Calculated properties

ClSbSr₂ in #166; BEEF-vdW; formation energy -1.63 eV/atom
AlInP2 in Cm; PBEsol; formation energy -0.38 eV/atom
BiCuS₂ in #166; r²SCAN; formation energy -0.28 eV/atom; vs experiment: BiCuS2 (Pnma): formation enthalpy -138.2 kJ/mol (298 K, EMF)
CrFeCoPb in F-43m; PET-OMat-S (machine-learned potential); formation energy 0.52 eV/atom
calcium disulfide in #63; WC; formation energy -1.32 eV/atom
BCaO₃ in #1; r²SCAN; formation energy -2.61 eV/atom
Ge3Bi2S6 in R3m; HSE06 (remark: doubtful: it includes the strain energy of another functional's geometry); formation energy -0.17 eV/atom
Sn3GeSi10 in R3m; PBEsol; formation energy 0.11 eV/atom